Simulation summary

Task: estimate the r²SCAN result for Cd8S2O3SeTe2 in Pmm2.
Answer: mean distance from O to its 4 nearest neighbours 2.276 Å

Q: What does r²SCAN+rVV10 give for Al₃CuRu in I4mm, #107 (remark: doubtful: it includes the strain energy of another functional's geometry)?
A: The formation energy is -0.5 eV per atom.

Q: What does PBEsol give for HgP2 in Pna21?
A: The transverse speed of sound in a polycrystal is 2.246 km/s and the elastic Debye temperature is 264.0 K.

Q: What does HISS give for the (100) surface of AcHO₂ in P2₁, #4 (12.7 Å thick film)?
A: The ionization potential is 5.8 eV.

Task: estimate the r²SCAN+SOC result for the (110) surface of LaYAgZn in P4mm (5.1 Å film).
Answer: density of states within about 0.2 eV of the Fermi level 1.227 states/eV per atom

Task: estimate the HSE06 result for the neutral Ni vacancy (VNi) (4-fold site) in Ni₂Sb₂Sr in P4/nmm, #129 (30-atom supercell, elemental reference states) (remark: doubtful: it includes the strain energy of another functional's geometry).
Answer: formation energy 0.5 eV

Task: estimate the HSE06 result for a two-dimensional structure of Ge₃S₄Se₈Sn₃.
Answer: computed band gap 1.0 eV

Q: What does PBEsol+SOC give for the (100) surface of Os₂PuSi₂ in I4/mmm, #139 (6.1 Å thick film)?
A: The net magnetic moment is 1.0 μB per atom.